DFT results

When Ni3Te2 [P21/m] is calculated with r2SCAN+rVV10, the energy of formation is -0.16 eV/atom.
We ran r2SCAN+rVV10 on the monoclinic BiAsTe₃ (20-1) surface [P2₁/m, #11] (remark: may be polar) and found that its surface energy is 0.28 J/m2.
When Ag2HgSnSeS3 [Cm] is calculated with r2SCAN meta-GGA, the volume is 25.5 Å³/atom.
We ran G0W0 from r2SCAN on monoclinic Nb₄Bi₅KO₁₈ [Cm, #8] and found that its calculated band gap by G0W0 is 4.24 eV.
We ran HSE06 hybrid DFT on rhombohedral CaSb₂Te₄ [R-3m, #166] and found that its volume is 35.3 Å³/atom.
When Ho6RhSb2 [P-62m] is calculated with r2SCAN+rVV10 (remark: 4f moments left out), the largest atomic moment is 0.27 μB, the magnetisation is 0.16 T, the size of the spin polarisation at Fermi level is 0.00 % and the lead of parallel spins over the best other order is 23 meV per magnetic atom.
We ran r2SCAN meta-GGA on the orthorhombic NiPrGe₂ (131) surface [Cmcm, #63] and found that its adsorption energy of H by r2SCAN is -0.251 eV, its adsorption energy of CO by r2SCAN is -1.86 eV and its adsorption energy of H less that of CO by r2SCAN is 1.61 eV.
We ran r2SCAN meta-GGA on cubic AlTiAu₂ [Fm-3m, #225] and found that its density is 11.78 g/cm³, its energy above competing phases is 33 meV/atom and its states at Fermi level is 0.44 per eV per atom.
When MgCd2Te3 [I-4m2] is calculated with G0W0 with spin-orbit coupling, the calculated band gap is 2.19 eV.
We ran r2SCAN+rVV10 on CdGaAl3Sb4Se [R3m] and found that its net moment is 0.00 μB/atom.
As measured, InAs (F-43m) has a formation enthalpy of -58 kJ/mol (cubic). We ran r2SCAN+rVV10 on zinc-blende InAs [F-43m] and found that its energy of formation is -0.36 eV/atom.
We ran r2SCAN meta-GGA on the neutral point defect V(Au) in orthorhombic AuBa [Pnma, #62] (gold-rich environment) and found that its defect formation energy is 1.57 eV.
When the tetragonal AgPdCa₂ (110) surface [P4/mmm, #123] is calculated with r2SCAN meta-GGA, the surface energy is 0.70 J/m2.
We ran r2SCAN meta-GGA on monoclinic Ta₂Zr₂C₃ [C2/m, #12] and found that its density is 10.09 g/cm³, its energy above competing phases is 7 meV/atom, its cohesive energy is 8.03 eV/atom and its states at Fermi level is 0.29 per eV per atom.
We ran G0W0 from r2SCAN (with r2SCAN's spin-orbit coupling added) on hexagonal BaTiO3 [P63/mmc] and found that its calculated least direct gap by G0W0 with spin-orbit coupling is 3.54 eV and its calculated excess of the least direct gap over the band gap by G0W0 with spin-orbit coupling is 0.00 eV.
Experiment gives BeS (F-43m) a band gap of 5.5 eV. We ran DD-RSH-CAM on zinc-blende beryllium sulfide and found that its calculated band gap is 4.69 eV.
We ran r2SCAN meta-GGA on the neutral point defect V(O) in rhombohedral LaRbO₂ [R-3m, #166] (oxygen-rich environment) and found that its defect formation energy is 6.76 eV.
We ran r2SCAN+rVV10 on orthorhombic Sn₄Sr₃Sb [Cmc2₁, #36] and found that its density is 5.73 g/cm³, its energy above competing phases is 87 meV/atom, its cohesive energy is 3.49 eV/atom and its states at Fermi level is 0.31 per eV per atom.
We ran r2SCAN meta-GGA on trigonal ReMo₂In₁₈O₃₆ [P-3, #147] (remark: the magnetic order is undecided) and found that its largest atomic moment is 0.42 μB, its magnetisation is 0.02 T and its lead of parallel spins over the best other order is 0.0 meV per magnetic atom.
When the (130) surface of W3CoB3 [Cmcm] is calculated with learned potential, on a structure that it relaxed and DFT didn't, the adsorption energy of O by a learned potential, on a structure that it relaxed and DFT didn't is -1.626 eV.
When the (100) surface of orthorhombic MoP₂ (molybdenum diphosphide) [Cmc2₁, #36] is calculated with RPBE, the adsorption energy of CO by RPBE is -1.44 eV.
When rhombohedral InBi₃Se₆ [R3m, #160] is calculated with HSE06 hybrid DFT, the calculated least direct gap is 0.97 eV.
When cesium silver bismuth chloride double perovskite [Fm-3m, #225] is calculated with r2SCAN+rVV10, the density is 4.29 g/cm³, the energy above competing phases is -16 meV/atom and the cohesive energy is 3.16 eV/atom.
When the cubic VSc₃O₆ (111) surface [Ia-3, #206] is calculated with r2SCAN+rVV10, the semilocal ionisation energy is 4.43 eV and the semilocal electron affinity is 3.46 eV.
When the orthorhombic TaCuS₃ (102) surface [Pnma, #62] is calculated with r2SCAN+rVV10, the surface energy is 0.46 J/m2.
When MgAlSiN3 [Cc] is calculated with r2SCAN meta-GGA, the electronic permittivity by r2SCAN is 4.17.
When tetragonal Zn₄CsP₃ [P4/mmm, #123] (temperature: 300) is calculated with Boltzmann equation in PET-MAD, on a structure that the potential relaxed and DFT didn't, the mean lattice thermal conductivity at 300 K by the Boltzmann equation in a learned potential is 1.61 W/(m K), the lattice thermal conductivity in its best direction at 300 K by the Boltzmann equation in a learned potential is 2.01 W/(m K), the lattice thermal conductivity in its worst direction at 300 K by the Boltzmann equation in a learned potential is 0.80 W/(m K), the ratio of the best direction's lattice thermal conductivity to the worst's at 300 K by the Boltzmann equation in a learned potential is 2.52, the mean lattice thermal conductivity with one isotope of each element at 300 K by the Boltzmann equation in a learned potential is 1.62 W/(m K) and the mean width of the phonons, as a share of their frequency, at 300 K by the Boltzmann equation in a learned potential is 5.77 %.
When orthorhombic Zn₅K₂As₄ [Cmcm, #63] is calculated with r2SCAN meta-GGA, the energy of formation is -0.45 eV/atom.
When the (001) surface of Cu2HgSiTe4 [I-42m] is calculated with r2SCAN+rVV10 (remark: about 0.4 eV more on a face of like energy), the semilocal electron affinity is 4.14 eV and the semilocal ionisation energy is 4.53 eV.
When the orthorhombic CuGeAsS (010) surface [Pca2₁, #29] is calculated with RPBE, the adsorption energy of C by RPBE is 3.77 eV.
When the monoclinic SnLiRbO₂ (001) surface [C2/m, #12] is calculated with r2SCAN+rVV10, the semilocal electron affinity is 2.98 eV and the semilocal ionisation energy is 5.31 eV.
When orthorhombic Hf₃MgN [Cmcm, #63] is calculated with the RPA on formation and cohesion (on r2SCAN's orbitals), the formation energy by the RPA is -0.65 eV per atom and the cohesive energy by the RPA is 5.69 eV per atom.